DFT results

Formula, Functional, Average Bader charge on Cu [e], Average Bader charge on Pt [e]
alloy Cu₀.₅Pt₀.₅ with atoms randomly distributed on an fcc lattice, DFT (r2SCAN), 0.30, -0.30